- ScAu [Pm-3m], (211) surface: r²SCAN electron work function 3.5 eV
- Sc$_2$Au (0 0 1) [No. 62]: LDA electron work function 3.3 eV